DFT results

We ran HSE06 on glaserite-type rubidium lutetium double phosphate and found that its calculated direct gap Eg^dir is 6.62 eV, its mass per unit volume is 4.55 g cm⁻³ and its E_compound − E_competing phases is -41 meV/atom. We ran r2SCAN+U+rVV10 on triclinic NiCoO6H6 [P1, #1] and found that its maximum local moment m_max is 1.65 μ_B, its Js is 0.00 T and its energy change from FM to the most stable non-FM ordering is -14 meV per magnetic atom. We ran HSE06 on TaSiI4Cl4 [Pm] and found that its calculated energy band gap is 2.27 eV. When monoclinic LiOH·H2O [Cm, #8] is calculated with r2SCAN+D4, the mass per unit volume is 1.55 g cm⁻³. As measured, LiOH(H2O) (C2/m) has a density of 1.51 g/cm³ (293 K).